DFT results

| formula | symmetry | method | states at the Fermi level [per eV per atom] |
|---|---|---|---|
| monoclinic Rh2IrGe4 | C2/m, monoclinic | r²SCAN | 0.34 |
| orthorhombic HfZrGa | Fmmm, orthorhombic | r²SCAN | 0.82 |
| trigonal Ni2IrSb6 | P-31m, trigonal | r²SCAN | 0.29 |
| rhombohedral Ca2Pd5Au12 | R-3m, rhombohedral | r²SCAN | 0.31 |